Calculated properties

We ran r2SCAN with HSE06's opening on SiO2(amorphous)/HfO2(largely crystalline) with a layer of 75% Ba–25% La mixed oxide (remark: a learned potential made the glass) and found that its computed electronic band gap of the slab model is 4.743 eV.
When amorphous SiO2/largely crystalline HfO2 with an oxide layer of 50% Ba and 50% Tl is calculated with r2SCAN with HSE06's opening (remark: a learned potential made the glass), the computed electronic band gap of the slab model is 3.924 eV.
We ran r2SCAN with HSE06's opening on SiO2(amorphous)/HfO2(largely crystalline) with a layer of 50% Ge–50% Ho mixed oxide (remark: a learned potential made the glass; 4f levels left out) and found that its computed electronic band gap of the slab model is 4.931 eV.
When amorphous SiO2/largely crystalline HfO2 with an oxide layer of Zr, at 3.6×10¹⁴ cations/cm² is calculated with r2SCAN with HSE06's opening (remark: a learned potential made the glass; this method failed its lab check), the computed electronic band gap of the slab model is 5.098 eV.
When amorphous SiO2/largely crystalline HfO2 with an oxide layer of 50% Sm and 50% Te is calculated with r2SCAN with HSE06's opening (remark: a learned potential made the glass; 4f levels left out), the computed electronic band gap of the slab model is 4.318 eV.
When a-SiO2/largely crystalline HfO2 with a dipole layer of mixed oxide, 50% Gd plus 50% La, dosed at 10.9×10¹⁴ cations cm⁻² is calculated with r2SCAN with HSE06's opening (remark: a learned potential made the glass; this method failed its lab check; 4f levels left out), the computed electronic band gap of the slab model is 4.945 eV.
When SiO2(amorphous)/HfO2(largely crystalline) with a layer of 75% W–25% Lu mixed oxide is calculated with r2SCAN with HSE06's opening (remark: a learned potential made the glass), the computed electronic band gap of the slab model is 3.758 eV.
When SiO2(amorphous)/HfO2(largely crystalline) with a layer of 75% Pr–25% Sc mixed oxide is calculated with r2SCAN with HSE06's opening (remark: a learned potential made the glass; 4f levels left out), the computed electronic band gap of the slab model is 4.914 eV.
We ran r2SCAN with HSE06's opening on SiO2(amorphous)/HfO2(largely crystalline) with a layer of 75% Sn–25% Sc mixed oxide (remark: a learned potential made the glass) and found that its computed electronic band gap of the slab model is 3.867 eV.
We ran r2SCAN with HSE06's opening on a-SiO2/largely crystalline HfO2 with a dipole layer of mixed oxide, 50% B plus 50% Pa, dosed at 3.6×10¹⁴ cations cm⁻² (remark: a learned potential made the glass; this method failed its lab check) and found that its computed electronic band gap of the slab model is 4.313 eV.
When SiO2(amorphous)/HfO2(largely crystalline) with a layer of 50% Li–50% Ti mixed oxide is calculated with r2SCAN with HSE06's opening (remark: a learned potential made the glass), the computed electronic band gap of the slab model is 4.267 eV.
We ran r2SCAN with HSE06's opening on SiO2(amorphous)/HfO2(largely crystalline) with a layer of 75% Sn–25% Mg mixed oxide (remark: a learned potential made the glass) and found that its computed electronic band gap of the slab model is 3.680 eV.
We ran r2SCAN with HSE06's opening on SiO2(amorphous)/HfO2(largely crystalline) with a layer of 75% Sn–25% Y mixed oxide (remark: a learned potential made the glass) and found that its computed electronic band gap of the slab model is 3.753 eV.
We ran r2SCAN with HSE06's opening on amorphous SiO2/largely crystalline HfO2 with an oxide layer of 50% Ho and 50% Tl (remark: a learned potential made the glass; 4f levels left out) and found that its computed electronic band gap of the slab model is 4.222 eV.
We ran r2SCAN with HSE06's opening on SiO2(amorphous)/HfO2(largely crystalline) with a layer of 50% Lu–50% Mo mixed oxide (remark: a learned potential made the glass) and found that its computed electronic band gap of the slab model is 3.306 eV.
When a-SiO2/largely crystalline HfO2 with a dipole layer of Sm oxide dosed at 10.9×10¹⁴ cations cm⁻² is calculated with r2SCAN with HSE06's opening (remark: a learned potential made the glass; this method failed its lab check; 4f levels left out), the computed electronic band gap of the slab model is 4.861 eV.